Within HSE06, Os at an interstitial site (Os_i) in Si (charge 0, spin 1, about Td symmetry, nucleus: Si with 4 Si at 2.35 to 2.36 Å, 8.17 Å from the atom with the most spin, mean of 12 alike) (remark: the isotropic part lacks core polarization) is found to have a ²⁹Si HFC Axx (principal value of smallest magnitude) of -1.23 MHz, a ²⁹Si principal hyperfine coupling constant (intermediate in magnitude) of -1.24 MHz and a largest-magnitude principal component of A(²⁹Si) of -1.74 MHz.
The reaction [C2H5S]* + HfCp(NMe2)3 → NMe2* + [C2H5S]Hf(C5H5)(NMe2)2 (HfCp(NMe2)3 = (cyclopentadienyl)tris(dimethylamido)hafnium) at a full inhibitor layer of ethanethiol (bound by EtSH → C2H5S* + ½ H2; 6.1 per nm²) on bare Cu(111) surface (1.48 nm² supercell, gas pressure 10 Pa) was studied in transition-state theory on optB88-vdW//r2SCAN+rVV10 (remark: not checked against measurements; a higher saddle may lie on the way; a surface atom is drawn up, over an unknown barrier; an inhibitor lifts off the surface, over an unknown barrier; an unconfirmed saddle; with estimated vibrations), where its Arrhenius activation energy Ea with the adsorbed state as initial state, T = 250 °C equals 2.22 eV, its log10[k(250 °C)/s⁻¹] for the adsorbed precursor state reacting equals -11.6, its log10 of the reverse rate constant in s⁻¹ at 250 °C equals 11.7 and its log10 of the reactive sticking probability at 250 °C equals -24.9.
A Ga atom (bonded to 4 O; 3.28 Å from the defect) at an O vacancy holding one H (charge +1; as H on metal; the missing O was bonded to 2 In and 1 Ga; nearest metals Ga at 1.8 Å, In at 2.3 Å, In at 2.7 Å, Zn at 3.2 Å and In at 3.5 Å) in amorphous InGaZnO4 of low density (4.75 g/cm³) was studied in HSE06 on r2SCAN geometries (remark: such values missed their lab check; a learned potential made the glass; the sign means little, as η is near 1), where its quadrupole interaction constant C_Q of the ⁷¹Ga nucleus equals -21.6 MHz.
Within HISS, Au on a lattice site (Au_Ge) in Ge (N↑ − N↓ equivalent to 0 μB at q = -1 and 1 μB at q = -2) (remark: the spin is unsure; such barriers missed their lab check, and real ones can be far lower) is found to have a ΔEb for electron capture, q = -1 (classical, from potential energy curves along the configuration coordinate) of 0.12 eV, a non-radiative electron-capture barrier by Marcus theory, starting from charge state -1 of 0.10 eV and an Eb (Marcus), hole capture, q = -2 of 1.06 eV.
Within LDA, the layered Ruddlesden-Popper perovskite Ca3Hf2O7 ((001) film at 0% biaxial strain, space group Cmc21) (remark: not checked against measurements) is found to have a strain energy relative to the unstrained cell of 33.1 meV per formula unit and a mean of the two in-plane principal stresses (tension taken as positive) of -0.1 GPa.
the gas-phase conversion of Rh(acac) into RhH(acac)(NH2) by oxidative addition of NH3 (acac: acetylacetonate) was studied in ωB97X-D3(BJ), where its Rh Hirshfeld charge (product) equals 0.40 e.
the short-circuited W(110)/Pca2_1-Hf0.5Zr0.5O2(001)/W(110) heterostructure (abrupt single-domain model, ordered alloy of 8 cation layers, bcc W coherently strained to the film, cubic fluorite as the polarization reference, full Y substitution of the terminal cations and 1/2 O vacancies per terminal cation at the top interface, polarized upward) was studied in RPBE on r2SCAN+rVV10 geometries (remark: the same calculation in HSE06 missed its lab check), where its electron Schottky barrier height with polarization pointing away from the interface equals 1.25 eV, its EC − EF at the interface that the polarisation points towards equals 0.91 eV, its p-type Schottky barrier with polarisation pointing away from the interface equals 2.88 eV and its Schottky barrier for holes ΦBp (P toward the contact) equals 3.22 eV.
The reaction [C6H15O3Si]* + Ru(tmm)(CO)3 → [C6H15O3Si]Ru(tmm)(CO)2* + CO (Ru(tmm)(CO)3 = tricarbonyl(trimethylenemethane)ruthenium) at a full inhibitor layer of trimethoxy(propyl)silane (bound by Si(nPr)(OMe)3 → SiC6H15O3* + ½ H2; 1.9 per nm²) on bare Ru(0001) (1.57 nm² cell) was studied in r2SCAN+rVV10 (remark: not checked against measurements), where its ΔEr for forming the adsorbed products from the non-interacting reactants equals 0.98 eV.
Benzaldehyde adsorbed on methylated amorphous SiO2 (a model of SiOCH), with 2.8 Si-CH3 and 1.4 OH per nm² (1.45 nm² cell) was studied in rev-vdW-DF2//r2SCAN+rVV10 (remark: not checked against measurements; a lower, reacted state exists; one patch of a glass that a learned potential made; the slab may have a lower form), where its non-dissociative adsorption energy (negative if bound) equals -0.78 eV.
A surface O atom (bonded to 2 Zr, and to W of the adsorbate; 0.1 Å above the adsorbate-free surface's top heavy atom) beside reacted WF6 (split into F5W (on O and Zr) and F (on Zr)) on bare monoclinic ZrO2(-111) (coverage 0.75 per nm²) was studied in r2SCAN on r2SCAN+rVV10 geometries (remark: other products may be lower), where its ground-state Bader charge of O equals -1.16 e and its net Bader charge of the core-ionized oxygen atom, core-hole charge included equals -0.74 e.
The band of the antisymmetric Hf-O stretch of O bonded to three Hf (mixed with the bend of OH bonded to three Hf; skeletal bend at Hf bonded to three Cl and three O; the 2nd highest in wavenumber of 3 such; one mode per cell) at the reacting site after the step O-H* + HfCl4 → O-HfCl3* + HCl on hydroxyl-covered monoclinic HfO2(001) with 7.6 bridged OH groups per nm² (cell area 1.1 nm²) was studied in PBEsol (remark: such values missed their lab check in r2SCAN+rVV10; the product may have lower forms; less sure, as it couples to atoms that were held), where its ω_harm equals 575 cm-1.
Within PBEsol, polar orthorhombic (Pca21) Hf0.5Zr0.5O2 with Ba on 3.12% of the cation sites and compensating vacancies on 1.56% of the O sites ((111) film, -2% biaxial strain, one Zr16Hf15BaO63 SQS) (remark: not checked against measurements) is found to have an a-axis lattice constant of 5.215 Å, a lattice constant b of 5.004 Å and a c lattice parameter of 5.047 Å.
wurtzite AlN with substitutional Ti (4.17% of cations) and substitutional C (4.17% of anions) (zero pressure, one Al46Ti2C2N46 SQS, single-domain state) was studied in r2SCAN+rVV10 (remark: this method missed its lab check), where its piezoelectric charge constant d33 equals 5.7 pm/V, its piezoelectric charge constant d31 equals -2.2 pm/V, its piezoelectric charge constant d15 equals -2.3 pm/V and its clamped-film piezoelectric coefficient d33,f along c equals 4.31 pm/V.
Within r2SCAN+rVV10, the reaction SiH3CH3(g) → SiH2CH3* + H* (dissociative adsorption; SiH2CH3 goes to the C atom and H to the Si atom) at an atom of a step's edge and the lower terrace's nearest (bare Si and bare C) on otherwise H-terminated 4H-SiC(000-1) with bilayer steps (2.62 nm² surface cell) is found to have a r(Si-C), bond formed, in the product geometry of 1.93 Å and a r(H-Si), bond formed, in the product geometry of 1.48 Å.
a parallel bilayer of PtSe2 on HfSe2 with its upper layer shifted 5/6 of the cell's long diagonal from AbC CaB stacking (sites lettered from the bottom, anions in capitals, strained to a common lattice, AbC AbC is at 1/3) was studied in r2SCAN+rVV10 (remark: not checked against measurements), where its relative stacking energy (AbC AbC taken as zero) equals 61.07 meV per unit cell, its spacing of the atomic planes bounding the van der Waals gap equals 3.497 Å and its electrostatic potential difference (vacuum above minus vacuum below) equals 29.3 mV.
Trimethylgallium adsorbed on a full inhibitor layer of aniline (bound by aniline + OH* → C6H6N* + H2O; 4.5 per nm²), less one molecule per cell, on a-Al2O3 (7.2 OH/nm²) (1.11 nm² supercell) was studied in r2SCAN+rVV10 (remark: one patch of a glass that a learned potential made; the slab has a lower form), where its shortest carbon–aluminum distance, from the molecule to the surface equals 2.94 Å, its precursor Ga height relative to the top of the undisturbed layer (highest heavy atom) equals -0.5 Å and its sum of the Bader net atomic charges over the adsorbed molecule equals -0.04 e.
Within ωB97M-V//ωB97X-D3(BJ), the dissociation of an isolated PH2Cl molecule into PHCl and H⁻ upon capture of a free electron (remark: not checked against measurements) is found to have a thermodynamic threshold energy at 0 K of 2.51 eV.
An O atom (bonded to 1 In and 2 Ga; 3.50 Å from the defect) at an O vacancy (charge +2; the missing O was bonded to 1 In and 2 Ga; nearest metals Ga at 2.0 Å, In at 2.4 Å, Ga at 2.6 Å, Zn at 2.6 Å and In at 3.2 Å) in amorphous multicomponent oxide with In, Ga and Zn cations in a mole ratio of 1:2:1 was studied in r2SCAN (remark: such values missed their lab check; a learned potential made the glass; includes a lasting rearrangement of the glass), where its ¹⁷O NMR quadrupolar coupling parameter C_Q equals 3.85 MHz and its quadrupolar asymmetry equals 0.09.
Within ωB97M-V/SMD//B3LYP-D4, the aqueous cleavage of the Mo-O bond of MoO2(OH)-OMoO2OH (a cluster model of MoO3) by HF2⁻ with NH4⁺ (3 further explicit waters, etchant at 1 mol/L, its parts already together, a path on which the metal first binds the new group) (remark: this method missed its lab check; the metal has fewer neighbors than in many solids, so may react far more easily than its film; the metal may hold too few waters; ωB97M-V's barriers on metals are below measured ones; forms with a further bridge, which can be much lower, were left out) is found to have an overall free-energy barrier ΔG‡ (25 °C, largest climb from the reactants or any earlier minimum) of 17.2 kJ mol⁻¹ and a base-10 logarithm of the per-bond Eyring rate in s⁻¹ at 25 °C and a pre-associated etchant concentration of 1 mol L⁻¹ of 9.8.
Within LAK, Cs5Cd2Tl11 (Amm2) (geometry optimized at the r²SCAN level, axis convention a < c < b) is found to have an average Fermi velocity of 6.23 ×10⁵ m/s.
aqueous [Au(C2H7NO)(H2O)]⁺ (linear, singlet, ligand bound by 1 amine N, protonated at alcohol O; ligand, in any protonation state: ethanolamine) was studied in ωB97M-V/SMD//B3LYP-D4 with no outer waters, where its ligand amine N–Au Wiberg bond order equals 0.47 and its gold–water Wiberg bond order (WBO) equals 0.28.
GaAs (F-43m) with a substitutional tellurium concentration of 1.4×10²¹ cm⁻³ (6.25% of the arsenic sublattice) (neutral dopants in a periodic supercell, undoped r2SCAN lattice parameters, without SOC) was studied in HSE06 on r2SCAN geometries (remark: not checked against measurements; the sampled k-points may miss some valleys), where its Fermi level position above the CBM equals 0.792 eV.
Within r2SCAN-D4//PBE0-D3(BJ), the gas-phase reaction W(OtBu)6 + NH3 → W(NH2)(OtBu)5 + tBuOH (remark: not checked against measurements) is found to have a ΔH(298 K) of reaction of 44.6 kJ mol⁻¹.
Within transition-state theory on optB88-vdW//r2SCAN+rVV10, the reaction Mo(NtBu)2(NMe2)2 → Mo(NtBu)2(NMe2)* + NMe2* (Mo(NtBu)2(NMe2)2 = bis(tert-butylimido)bis(dimethylamido)molybdenum) at a full inhibitor layer of bis(dimethylamino)dimethylsilane (bound by SiMe2(NMe2)2 → SiC4H12N* + C2H6N*; 1.1 per nm²), less one molecule per cell, on bare TiN(100) (1.78 nm² cell, gas at 10 Pa) (remark: not checked against measurements; an unconfirmed saddle; with estimated vibrations) is found to have a log10 of the site-normalised net rate (s⁻¹) at 150 °C, parallel reactions not considered of -6.6, a log10 of the site-normalised net rate (s⁻¹) at 250 °C, parallel reactions not considered of -2.8 and a log10 of the site-normalised net rate (s⁻¹) at 350 °C, parallel reactions not considered of -0.5.